Computed values

r2SCAN run on added helium atom in amorphous Ru₅₀Ta₅₀, avg. over cells, site of lowest energy (remark: a learned potential made the glass) finished: r_min from He to the host = 1.94 Å, CN of He = 1.7